PBEsol on r2SCAN+rVV10 geometries predicts that a freestanding polar orthorhombic (Pmn2_1) HfO2 (011) slab with 5 cation layers (indexed on a 3.4 × 5.1 × 3.8 Å cell, in-plane lattice relaxed, with areas as cut, bare, faces named by its polarization as cut) (remark: not checked against measurements) has a parent bulk phase energy with the monoclinic (P21/c) bulk set to zero of 115.1 meV per cation.